First-principles data

## hexagonal boron nitride, Va_{N}–H_{i} center, at the measured lattice, charge -1, spin 1/2, about Cs symmetry, nucleus: B with 2 N at 1.48 to 1.58 Å and 1 B at 1.86 Å, with the most spin, mean of 2 alike
DFT-HSE06 results
¹¹B nuclear quadrupole coupling eQV_zz/h: 2.00 MHz
asymmetry of the EFG tensor: 0.59
atomic spin population (Voronoi partitioning): 0.310 electrons
PAW-sphere s spin population of the atom: 0.010 electrons
atomic p spin population ρ_p (PAW sphere): 0.144 electrons